Simulation summary

Calculations on orthorhombic ordered Ba0.5Ca0.5Pb2 (Pnma, No. 62) ((010) biaxial strain, ε = +4.5%) with HISS+SOC yield a calculated VBM–CBM gap of 0.00 eV.
Calculations on cubic Cu4 Ni1 U1 (F-43m, No. 216) with TASK yield a calculated VBM–CBM gap of 0.32 eV.
With DFT (r2SCAN), we obtain for trigonal Be1 Cd5 Se6 (P3m1, No. 156) a calculated VBM–CBM gap of 1.20 eV.
Calculations on orthorhombic Po1 S1 Zr1 (Pnma, No. 62) (uniaxially strained by +2% along [100]) with rVV10 yield a calculated VBM–CBM gap of 0.00 eV.
Calculations on orthorhombic Ga2 Ru1 (Fddd, No. 70) ((001) biaxial strain, ε = +1%) with hybrid DFT (HSE06) yield a calculated VBM–CBM gap of 0.67 eV. As measured, unstrained Ga2 Ru1 (Fddd) has an optical gap of 0.85 eV (300 K, direct).
With hybrid DFT (HSE06), we obtain for HfTi2Cr2N5 (R3m) (+2.4% biaxial strain in the (0001) plane, other dimensions held) a calculated VBM–CBM gap of 0.00 eV.
Calculations on trigonal Sb4 Sn1 Te7 (P-3m1, No. 164) with r2SCAN+rVV10 yield a calculated VBM–CBM gap of 0.29 eV.
With MS2, we obtain for trigonal Al1 Ca1 F6 In1 (P312, No. 149) a calculated VBM–CBM gap of 4.12 eV.
Calculations on monoclinic Ge5 S2 Se4 Sn1 (C2/m, No. 12) with DFT (LDA) yield a calculated VBM–CBM gap of 0.00 eV.
Calculations on orthorhombic C1 Te2 (Pbcn, No. 60) with HSE06+D3 yield a calculated VBM–CBM gap of 1.58 eV.
Calculations on Sc5PBi4 (Immm) with DFT (r2SCAN) yield a calculated VBM–CBM gap of 0.00 eV.
With hybrid DFT (HSE06), we obtain for cubic Ag4 Bi1 In1 (F-43m, No. 216) a calculated VBM–CBM gap of 0.00 eV.
With HSEsol, we obtain for PbO2 (I41/amd) (+1% biaxial strain in the (100) plane) a calculated VBM–CBM gap of 0.69 eV. As measured, unstrained PbO2 (β, P42/mnm) has an optical gap of 1.7 eV.
Calculations on double perovskite Ba2CdWO6 with WC yield a calculated VBM–CBM gap of 3.05 eV.
With DFT (r2SCAN), we obtain for tetragonal Al1 Pd5 Zn4 (P4/mmm, No. 123) a calculated VBM–CBM gap of 0.00 eV.
With HSE06+D3(BJ), we obtain for orthorhombic Cl2 O2 Se1 (Fdd2, No. 43) a calculated VBM–CBM gap of 4.24 eV.